With r2SCAN, we obtain for ScMgAl2 (Cmcm, No. 63) an average Bader charge of Sc of 1.26 e, an average Bader charge of Mg of 1.47 e and an average Bader charge of Al of -1.37 e. With r2SCAN+rVV10, we obtain for CsNaIn2I4 (P2/m, No. 10) an average Bader charge of Cs of 0.78 e, an average Bader charge of Na of 0.89 e, an average Bader charge of In of 0.64 e and an average Bader charge of I of -0.74 e. With r2SCAN+U, we obtain for Ba4YCo3O12 (Cm) an average Bader charge of Ba of 1.61 e, an average Bader charge of Y of 2.17 e, an average Bader charge of Co of 1.69 e and an average Bader charge of O of -1.14 e. Calculations on YRh12B6 (R-3m, No. 166) with r2SCAN yield an average Bader charge of Y of 1.92 e, an average Bader charge of Rh of -0.17 e and an average Bader charge of B of 0.03 e. Calculations on BaSrPt4Sn2 (P-6m2, No. 187) with r2SCAN yield an average Bader charge of Ba of 1.35 e, an average Bader charge of Sr of 1.46 e, an average Bader charge of Pt of -0.99 e and an average Bader charge of Sn of 0.58 e. With r2SCAN+U, we obtain for CuMnPu2O8 (Cmmm) an average Bader charge of Cu of 1.31 e, an average Bader charge of Mn of 2.00 e, an average Bader charge of Pu of 2.64 e and an average Bader charge of O of -1.07 e. With r2SCAN+rVV10, we obtain for Cs4PaNp3S12 (Im-3m, No. 229) an average Bader charge of Cs of 0.81 e, an average Bader charge of Pa of 2.32 e, an average Bader charge of Np of 2.03 e and an average Bader charge of S of -0.97 e. With r2SCAN, we obtain for Y11Co4Zn9 (Cmmm, No. 65) an average Bader charge of Y of 1.46 e, an average Bader charge of Co of -1.35 e and an average Bader charge of Zn of -1.19 e. With r2SCAN, we obtain for BaSc2(P2O7)2 (P-1, No. 2) an average Bader charge of Ba of 1.73 e, an average Bader charge of Sc of 2.22 e, an average Bader charge of P of 3.89 e and an average Bader charge of O of -1.55 e. With r2SCAN, we obtain for AgHg(CO3)2 (C2/c, No. 15) an average Bader charge of Ag of 1.08 e, an average Bader charge of Hg of 1.24 e, an average Bader charge of C of 2.37 e and an average Bader charge of O of -1.18 e. With r2SCAN, we obtain for Y6GaAl2 (Immm, No. 71) an average Bader charge of Y of 1.08 e, an average Bader charge of Ga of -2.42 e and an average Bader charge of Al of -2.04 e. With r2SCAN+U, we obtain for Ni2PuO6 (Pnnm, No. 58) an average Bader charge of Ni of 1.44 e, an average Bader charge of Pu of 2.72 e and an average Bader charge of O of -0.93 e. With r2SCAN, we obtain for K3PtF7 (P4/mbm, No. 127) an average Bader charge of K of 0.91 e, an average Bader charge of Pt of 2.00 e and an average Bader charge of F of -0.67 e. Calculations on Ca2Pd7 (R-3m, No. 166) with r2SCAN yield an average Bader charge of Ca of 1.43 e and an average Bader charge of Pd of -0.41 e. With r2SCAN+U, we obtain for CsFeF3 (Cmmm, No. 65) an average Bader charge of Cs of 0.91 e, an average Bader charge of Fe of 1.60 e and an average Bader charge of F of -0.84 e. With r2SCAN, we obtain for MgGaAlO4 (P4122, No. 91) an average Bader charge of Mg of 1.75 e, an average Bader charge of Ga of 1.99 e, an average Bader charge of Al of 2.59 e and an average Bader charge of O of -1.58 e. Calculations on PbNiSi2O6 (C2/c) with r2SCAN+U yield an average Bader charge of Pb of 1.48 e, an average Bader charge of Ni of 1.40 e, an average Bader charge of Si of 3.32 e and an average Bader charge of O of -1.59 e. With r2SCAN, we obtain for Hf2TcRu (Fm-3m, No. 225) an average Bader charge of Hf of 1.46 e, an average Bader charge of Tc of -1.32 e and an average Bader charge of Ru of -1.61 e. With r2SCAN+rVV10, we obtain for arsenious sulfide (C2/m, No. 12) an average Bader charge of As of 0.88 e and an average Bader charge of S of -0.59 e. With r2SCAN+U+rVV10, we obtain for FeNF2 (C2/m, No. 12) an average Bader charge of Fe of 1.59 e, an average Bader charge of N of 0.00 e and an average Bader charge of F of -0.80 e. Calculations on K3TlTh2Se6 (C2/m, No. 12) with r2SCAN+rVV10 yield an average Bader charge of K of 0.81 e, an average Bader charge of Tl of 0.50 e, an average Bader charge of Th of 2.23 e and an average Bader charge of Se of -1.23 e. With r2SCAN, we obtain for VPd6In (P4/mmm, No. 123) an average Bader charge of V of 1.30 e, an average Bader charge of Pd of -0.35 e and an average Bader charge of In of 0.82 e. With r2SCAN, we obtain for Mg2Pt2Zn3 (C2/m) an average Bader charge of Mg of 1.59 e, an average Bader charge of Pt of -1.83 e and an average Bader charge of Zn of 0.16 e. Calculations on RbFe(SeO4)2 (P321, No. 150) with r2SCAN+U yield an average Bader charge of Rb of 0.91 e, an average Bader charge of Fe of 2.06 e, an average Bader charge of Se of 3.01 e and an average Bader charge of O of -1.12 e.